First-principles data

Calculations on oxygen vacancy (Va_O) diffusion in monoclinic bismuth scandate (ion charge: -2, path: the easiest) with r2SCAN on a learned potential's paths yield a migration barrier of 0.57 eV.
Calculations on diffusion of interstitial fluorine in tetragonal strontium titanate (+1 charge state) with HSE06 (remark: r2SCAN's barrier changed by +0.56 eV from the smaller supercell to the larger, so it may not be converged in the cell's size; At the highest saddle the closed shell isn't the lowest electronic state) yield a migration barrier (in all three dimensions) of 2.56 eV.
Calculations on sulfur vacancy (Va_S) diffusion in monoclinic Zr2TaS6 in C2/m, #12 (path: the easiest) with r2SCAN+rVV10 on a learned potential's paths yield a migration barrier of 1.21 eV.
With HSE06, we obtain for As migration by the interstitial mechanism in BeO in P63mc (wurtzite, charge -1) a migration barrier (in all three dimensions) of 1.01 eV.
With r2SCAN, we obtain for diffusion of interstitial palladium in zinc-blende ZnS (neutral) (remark: this method missed its lab check) a migration barrier (in all three dimensions) of 0.38 eV.
Calculations on Ge migration by the interstitial mechanism in MoS2 in P63/mmc (bulk 2H, charge +2) with r2SCAN (remark: r2SCAN's barrier changed by -0.16 eV from the smaller supercell to the larger, so it may not be converged in the cell's size) yield a migration barrier (within the (0 0 1) plane) of 1.28 eV.
Calculations on diffusion of interstitial arsenic in β-silicon nitride (+1 charge state) with HSE06 yield a migration barrier (along [0 0 1]) of 0.00 eV.
With RPA+ on HSE06's orbitals, we obtain for diffusion of interstitial molybdenum in GaN (gallium nitride) (+2 charge state, unpaired electrons: 2) (remark: this method missed its lab check) a migration barrier (within the (0 0 1) plane) of 1.63 eV.
With RPA+ on r2SCAN's orbitals, we obtain for diffusion of lanthanum-site scandium via lanthanum vacancies in hexagonal lanthanum oxide (-3 charge state) (remark: this method missed its lab check) a migration barrier (within the (0 0 1) plane) of 1.96 eV.
With r2SCAN, we obtain for diffusion of interstitial magnesium in anatase titanium dioxide (+2 charge state) a migration barrier (in all three dimensions) of 0.63 eV.
Calculations on diffusion of interstitial vanadium in rhombohedral lanthanum aluminate (+2 charge state, unpaired electrons: 3) with HSE06 yield a migration barrier (along [1 2 -1]) of 0.86 eV.
Calculations on lead vacancy (Va_Pb) diffusion in tetragonal ordered PbZr0.5Ti0.5O3 in I4mm, #107 (ion charge: 2, path: the easiest) with r2SCAN on a learned potential's paths yield a migration barrier of 2.62 eV.
With r2SCAN, we obtain for diffusion of interstitial manganese in zircon-type hafnium silicate (neutral, unpaired electrons: 3) a migration barrier (along [0 0 1]) of 0.03 eV and a upper bound on the migration barrier (in all three dimensions) of 2.70 eV.
Calculations on diffusion of oxygen-site chlorine via oxygen vacancies in α-quartz germanium dioxide (+3 charge state) with HSE06 (remark: The guest and the vacancy have formal charges of one sign, so they may repel, and be kept together only by the definition) yield a migration barrier (along [0 0 1]) of 2.70 eV and a top of the highest hop in which the guest moves of 1.44 eV.
With r2SCAN, we obtain for diffusion of interstitial sodium in orthorhombic disilicon dinitride oxide (+1 charge state) a migration barrier (along [0 0 1]) of 0.52 eV.
With HSE06, we obtain for Na migration by the interstitial mechanism in CaF2 (fluorite-type, charge +1) (remark: this method missed its lab check) a migration barrier (in all three dimensions) of 2.49 eV.
Calculations on diffusion of interstitial silicon in CdTe (cadmium telluride) (+2 charge state) with RPA+ on r2SCAN's orbitals (remark: this method missed its lab check) yield a migration barrier (in all three dimensions) of 0.69 eV.
Calculations on diffusion of aluminum-site beryllium via aluminum vacancies in θ-alumina (-4 charge state) with r2SCAN (remark: The guest and the vacancy have formal charges of one sign, so they may repel, and be kept together only by the definition) yield a migration barrier (along [0 1 0]) of 2.20 eV, a top of the highest hop in which the guest moves of 2.00 eV, a upper bound on the migration barrier (within the (1 0 0) plane) of 2.58 eV and a upper bound on the migration barrier (in all three dimensions) of 3.20 eV.
With HSE06, we obtain for Ga migration by the interstitial mechanism in BN in F-43m (zinc-blende, charge +1) a migration barrier (in all three dimensions) of 5.46 eV.
Calculations on Ni migration by the interstitial mechanism in SiC (3C, charge 0) with HSE06 (remark: this method missed its lab check) yield a migration barrier (in all three dimensions) of 2.30 eV.
With r2SCAN, we obtain for diffusion of interstitial phosphorus in zinc-blende boron arsenide (-1 charge state) a migration barrier (in all three dimensions) of 1.55 eV.
Calculations on diffusion of interstitial tin in ZnTe (zinc telluride) (+2 charge state) with HSE06 yield a migration barrier (in all three dimensions) of 1.01 eV.
With r2SCAN, we obtain for diffusion of interstitial cobalt in bulk 2H-tungsten diselenide (neutral, unpaired electrons: 1) (remark: At the lowest form or the saddle a carrier is only weakly bound, and spreads over much of the supercell) a migration barrier (within the (0 0 1) plane) of 1.01 eV and a upper bound on the migration barrier (in all three dimensions) of 2.03 eV.
Calculations on diffusion of interstitial sodium in orthorhombic Na2MgAlF7 in Imma, #74 (ion charge: 1, path: the easiest) with r2SCAN on a learned potential's paths yield a migration barrier of 0.17 eV.
Calculations on Ni migration by the interstitial mechanism in LiTaO3 (rhombohedral, charge +2, unpaired electrons: 2) with RPA+ on HSE06's orbitals (remark: this method missed its lab check) yield a migration barrier (within the (0 0 1) plane) of 2.10 eV.
Calculations on F migration by the vacancy mechanism in SrF2 (fluorite-type, charge +1) with r2SCAN yield a migration barrier (one hop, over the shortest distance, 2.90 Å) of 0.36 eV.
With r2SCAN, we obtain for diffusion of oxygen-site chlorine via oxygen vacancies in β-gallium oxide (+3 charge state) (remark: The guest and the vacancy have formal charges of one sign, so they may repel, and be kept together only by the definition) a migration barrier (along [0 1 0]) of 1.92 eV, a top of the highest hop in which the guest moves of 1.36 eV, a upper bound on the migration barrier (within the (1 0 0) plane) of 2.27 eV and a upper bound on the migration barrier (in all three dimensions) of 3.07 eV.
Calculations on Pt migration by the interstitial mechanism in SiGe in F-43m (ordered zinc-blende, charge 0) with HSE06 yield a migration barrier (in all three dimensions) of 0.53 eV.
Calculations on diffusion of interstitial hydrogen in orthorhombic yttrium fluoride (+1 charge state) with HSE06 (remark: this method missed its lab check) yield a migration barrier (within the (0 1 0) plane) of 0.41 eV.
With HSE06, we obtain for diffusion of hafnium-site scandium via hafnium vacancies in polar orthorhombic hafnium oxide (-5 charge state) (remark: The guest and the vacancy have formal charges of one sign, so they may repel, and be kept together only by the definition; The r2SCAN search in 96 sites also met a path whose top is at only about 2.2 eV) a migration barrier (along [0 0 1]) of 2.74 eV and a top of the highest hop in which the guest moves of 1.69 eV.
With r2SCAN on a learned potential's paths, we obtain for manganese vacancy (Va_Mn) diffusion in orthorhombic Mn5Ga3 in Cmmm, #65 (path: the easiest) a migration barrier of 0.99 eV.
With HSE06, we obtain for diffusion of oxygen-site fluorine via oxygen vacancies in rutile tin dioxide (+3 charge state) (remark: The guest and the vacancy have formal charges of one sign, so they may repel, and be kept together only by the definition) a migration barrier (in all three dimensions) of 1.50 eV and a top of the highest hop in which the guest moves of 0.95 eV.